{"formula": "ScAuOSe", "sg": "P21, No. 4", "case": "Cd at the Au position (6-fold site), 1 in 8", "xc": "mBEEF", "remark": "doubtful: it includes the strain energy of another functional's geometry", "substitutional energy [eV]": 0.40}